Calculated properties

- ordered Sn2.25Si0.75O4 (space group C222, orthorhombic), +1.5% isotropic strain within the (001) plane: r2SCAN+rVV10 conduction-band effective mass 0.52 mₑ
- HfWC (space group P3m1, trigonal): PBEsol lattice parameter a 3.093 Å, c 4.989 Å, mass density 15.04 g/cm3, mean nearest-neighbour (NN) spacing 2.171 Å
- half-Heusler ErNiSb: PBE (remark: doubtful) density of states N(E) averaged over approximately EF ± 0.2 eV 5.652 states/eV per atom, spin polarization near the Fermi level -95.81 %
- α-cristobalite silicon(IV) oxide, uniaxial ε_[110] = +2%, ε⊥ = 0: non-SCC DFTB (tight binding) strain energy 1.106 meV/atom, stress along the uniaxial loading direction (positive for tension) 1.324 GPa